DFT results

gaseous Ir(OMe)⁻ (doublet, anion of: methoxoiridium) was studied in B2GP-PLYP-D3(BJ)//ωB97X-D3(BJ) (remark: a ground state's spin is unsure; spin-contaminated), where its electronic energy of the quartet relative to the doublet equals -0.02 eV.

Within LDA on r²SCAN+rVV10 geometries, an oxygen vacancy located in the (100) 180° domain wall of tetragonal PbTiO3 (under SrTiO3 epitaxial constraint on a and b, charge state +2, defect at (0.5, 0.5, 0) in paraelectric-cell coordinates, wall area per defect 65 Å², wall advancing as a flat plane) (remark: not checked against measurements; the defect partly reverses its neighbours; uncorrected for its images' field, which can attract the wall; may not be converged with the cell's length) is found to have a barrier for the wall to step through the defect (easier direction) of 0.229 eV, a barrier for the wall to step through the defect (harder direction) of 0.229 eV, a highest overall climb for the wall to pass the defect (easier direction) of 0.612 eV and a highest overall climb for the wall to pass the defect (harder direction) of 0.613 eV.

Within PBEsol, interstitial O in a stack of orthorhombic Hf0.5Zr0.5O2 between TiN(111) electrodes (1.4 Å from the electrode's outer plane at interface 1, 6.3×10¹³ per cm²) (remark: one site in one model) is found to have a number of Bader electrons that the electrode gains from the defect of -0.74 and a Bader charge of the O atom of -1.39 e.

Methoxo(methyl)bis(methylcyclopentadienyl)hafnium adsorbed on methyl-terminated amorphous SiO2 with residual OH (2.8 Si-CH3 and 1.4 OH per nm²), a model of SiOCH (cell footprint 1.45 nm², gas pressure set to 10 Pa) was studied in transition-state theory on ωB97M-V//r²SCAN+rVV10 (remark: not checked against measurements; one patch of a glass that a learned potential made; the slab may have a lower form), where its log10 of the equilibrium fractional coverage by the intact molecule, ignoring reactions (250 °C) equals -6.2.

surface-bound HF on aluminum-terminated Al3Ti(110) was studied in RPBE//rev-vdW-DF2 (remark: the same calculation in rev-vdW-DF2 missed its lab check on binding energies), where its harmonic free energy of adsorption at 10 Pa (200 °C) equals 0.74 eV, its harmonic free energy of adsorption at 10 Pa (300 °C) equals 0.92 eV and its harmonic free energy of adsorption at 10 Pa (400 °C) equals 1.09 eV.

the oxygen–germanium neutral-atom pair in isolation (lowest state found, referenced to the free atoms) was studied in scalar-relativistic ωB97M-V (remark: not checked against measurements), where its interaction energy (0.15 Å apart) equals 8667.1 eV, its interaction energy (0.2 Å apart) equals 4936.4 eV, its interaction energy (0.25 Å apart) equals 3124.2 eV, its interaction energy (0.3 Å apart) equals 2114.5 eV, its interaction energy (0.35 Å apart) equals 1432.2 eV and its interaction energy (0.4 Å apart) equals 989.1 eV.

the cleavage of the Si(OH)2-Si backbond by HF2⁻ in water on an edge of the H-capped Si10 cage model of Si(100) (3 extra explicit H2O, [etchant] = 1 M, associative pathway) was studied in ωB97M-V/SMD//B3LYP-D4 (remark: this method missed its lab check), where its Gibbs energy of the reactant complex relative to the separated reactants (25 °C) equals 6.8 kJ/mol, its Gibbs energy of the first transition state relative to the separated reactants (Si-F forms and H transfer, 25 °C) equals 50.7 kJ/mol, its Gibbs energy of the first intermediate relative to the separated reactants (adduct, 25 °C) equals 28.4 kJ/mol, its Gibbs energy of the second transition state relative to the separated reactants (Si-Si breaks, 25 °C) equals 33.1 kJ/mol, its Gibbs energy of the second intermediate relative to the separated reactants (with the bond broken and a new group on the center, 25 °C) equals 18.6 kJ/mol and its Gibbs energy of the third transition state relative to the separated reactants (3 H transfers, 25 °C) equals 30.4 kJ/mol.

The reaction Hf(NMe2)4 → Hf(NMe2)3* + NMe2* (dissociative adsorption) on Mo(110) surface, no adsorbates or surface termination groups (lateral cell area of 1.12 nm²) was studied in r²SCAN+rVV10 (remark: the saddle covers only a later part of the step), where its zero-point correction to the activation barrier (from the adsorbed state) equals -0.03 eV and its zero-point correction to the transition-state energy (relative to the separated reactants) equals -0.04 eV.

Within harmonic transition-state theory on optB88-vdW//rev-vdW-DF2, the reaction Ti(NH2)Cl2* → Ti(NH2)Cl* + Cl* on N/Ti-terminated TiN(100) (remark: the same calculation in rev-vdW-DF2 missed its lab check on barriers) is found to have a log10 of the forward rate constant in s⁻¹ (200 °C) of 3.9, a log10 of the forward rate constant in s⁻¹ (300 °C) of 5.4, a log10 of the forward rate constant in s⁻¹ (400 °C) of 6.5 and a log10 of the backward rate constant in s⁻¹ (300 °C, per site at unit coverages) of 10.6.

Within r²SCAN+rVV10, a tetragonal P4mm BaTiO3(001) ferroelectric capacitor with Au(001) electrodes under short-circuit boundary conditions (17 cation planes thick, ending in TiO2, fcc Au strained to fit the film, abrupt single-domain model, at the interface that the polarization points toward) (remark: not checked against measurements) is found to have a distance from the film's outermost cations to the electrode's first plane of 2.54 Å, a buckling of the electrode's first plane of 0.00 Å, a Bader charge of the nearer half of the electrode of 0.24 e/nm², a mean Bader charge of the film's outermost O of -1.20 e and a greatest height of the film's O beyond its outermost cations of 0.07 Å.

Within r²SCAN+rVV10, a freestanding 6-cation-layer (001) slab cleaved from bulk C2/m β-Ga2O3 (2×1 slab with NH3 adsorbed on both sides, 2 per 37 Å² on each, indexed to a 12.2 × 3.0 × 5.8 Å cell) (remark: not checked against measurements) is found to have a surface energy (mean of both faces, relative to the crystal and free NH3 at 0 K) of 0.22 J/m2, an energy relative to the bulk β (C2/m) phase and free NH3 at 0 K of 42.4 meV per cation and an energy change from the bare film (per NH3 taken up, negative if favorable) of -1.919 eV.

An O atom (bonded to 4 Zn; 2.83 Å from the defect) at an O vacancy holding one H (charge -1; as H on metal; the missing O was bonded to 1 In and 3 Zn; nearest metals Zn at 1.5 Å, Zn at 1.8 Å, In at 2.0 Å, Zn at 2.5 Å and Zn at 3.1 Å) in a-In-Zn-O (cation ratio In:Zn = 1:3) was studied in r2SCAN (remark: such values missed their lab check; a learned potential made the glass; it may ionize in a larger cell; metals trap two of the electrons, and in HSE06 such forms are almost never as stable as charge +1), where its quadrupole coupling C_Q of ¹⁷O equals -1.32 MHz and its field-gradient asymmetry η equals 0.55.

Within PBEsol (partly with r²SCAN force constants) + T-matrix and Boltzmann transport, S on As's site in zinc-blende InAs (F-43m) (charge +1, no free-carrier scattering, 1e20 defects/cm³) (remark: the same calculation in r2SCAN missed its lab check on dopants that give free carriers; the defect's scattering is probably a little low; the host's gap nearly or wholly closes in this functional) is found to have a lattice thermal conductivity at 200 K of 27.5 W/(m K), a lattice thermal conductivity at 400 K of 12.4 W/(m K) and a lattice thermal conductivity at 600 K of 7.63 W/(m K).

the aqueous cleavage of the Si-O bond of Si(OH)F2-OSiH3 (a cluster model of SiO2) by HF2⁻ (3 further explicit waters, etchant at 1 mol/L, associative path) was studied in PBE0-D3(BJ)/SMD//B3LYP-D4 (remark: this method missed its lab check; the change with temperature is unreliable), where its log10 of the Eyring rate per bond in s⁻¹ (80 °C, 1 mol/L of etchant) equals 5.8.

hydroxylated monoclinic HfO2(-111), with 2.3 terminal OH and 2.3 bridging OH per nm², after adsorbing 6.1 HCl per nm² (1.31 nm² cell) was studied in HSE06//r²SCAN+rVV10, where its shift of the vacuum level from the unmodified surface (against the potential deep in the slab) equals 1.34 eV.

Within HISS, ordinary Si–O bond in the vicinity of the interface of amorphous SiO2 on amorphous InGaZnO4 (0.1 Å into the amorphous InGaZnO4 from interface 2, total charge 0, reaction: Si-O + H2O → Si-OH + H-O) (remark: one path at one site in one model; not checked against measurements) is found to have an energy of the initial state relative to the neutral site alone and H2O in the gas of 0.37 eV and an energy of the transition state relative to the neutral site alone and H2O in the gas of 1.98 eV.